* Ni3Sn-type Ni$_{3}$In: DFT-PBEsol a 5.266 Å, c 4.165 Å [experimental value: a = 5.32 Å (Ni3Sn type)]
* NbMnFeAl [F-43m]: DFT-PBEsol a 5.886 Å
* ordered GaTe$_{0.25}$Se$_{0.75}$ [Pmn2$_{1}$, No. 31]: r2SCAN+D3(BJ) a 3.840 Å, b 16.53 Å, c 6.633 Å
* Pt2Ni12Ge7 [P-6], Ga substituting for Ge (site 1 of 3), 1 in 14: DFT-r2SCAN a 10.10 Å, c 2.902 Å, ⟨d$_{NN}$⟩ (dopant site, 9-fold coordination) 2.461 Å, ΔV/V (per-atom volumes) -0.184 %
* SrMg2In9 [P4/mmm]: DFT-r2SCAN a 4.670 Å, c 14.02 Å
* ordered Hf$_{0.5}$Ti$_{1.5}$CN [R3m, No. 160]: DFT-r2SCAN a 3.094 Å, c 30.12 Å, crystallographic density D$_{x}$ 7.465 g/cc, ⟨d$_{NN}$⟩ 2.160 Å, shortest interatomic contact 2.127 Å
* MnCo$_{3}$Al$_{2}$ [P$\bar{3}$m1, No. 164], Al-site Zn (Zn$_\text{Al}$) (site 3 of 3), 1 in 12: DFT-r2SCAN (remark: doubtful) a 4.020 Å, c 9.864 Å, ⟨d$_{NN}$⟩ (dopant site, 8-fold coordination) 2.466 Å, ΔV/V (per-atom volumes) 0.807 %
* Fe$_{7}$Ni [P4/mmm, No. 123], Fe-site Mn (Mn$_\text{Fe}$) (site 2 of 3), 1 in 28: DFT-PBEsol (remark: doubtful) a 4.884 Å, c 3.454 Å, ⟨d$_{NN}$⟩ (dopant site, 12-fold coordination) 2.444 Å, ΔV/V (per-atom volumes) 0.274 %
* InAlTe$_{3}$ [R3m, No. 160], Al-site Ga (Ga$_\text{Al}$), 1 in 7: r2SCAN+rVV10 a 4.167 Å, c 30.64 Å, ΔV/V (per-atom volumes) 5.670 %
* ZrAu$_{2}$, (110) slab, about 10 Å thick: DFT-PBEsol a 5.018 Å, b 8.743 Å, ⟨d$_{NN}$⟩ 2.854 Å, vertical distance between the top and bottom atoms 7.477 Å
* LiSeAsS [Cm, No. 8], As-site Si (Si$_\text{As}$), 1 in 8: DFT-PBEsol a 5.298 Å, b 5.255 Å, c 5.588 Å, ΔV/V (per-atom volumes) -0.875 %
* Fe$_{5}$Pt$_{3}$ [Cmmm, No. 65], Pt-site Ga (Ga$_\text{Pt}$) (next to 8 Fe and 4 Pt), 1 in 12: DFT-r2SCAN a 7.268 Å, b 7.733 Å, c 3.841 Å, ⟨d$_{NN}$⟩ (dopant site, 12-fold coordination) 2.667 Å, ΔV/V (per-atom volumes) -0.536 %